Crystal  Space group  Functional  EFG Vzz (Ti) [×10²¹ V/m²]  Titanium electric field gradient (EFG) asymmetry parameter  Size of the Ti NMR quadrupolar coupling CQ [MHz]  Frequency of the uppermost Ti NQR line [MHz]
TiUBa2Te7  Pnma  r²SCAN+rVV10  -3.45  0.21  20.6  4.40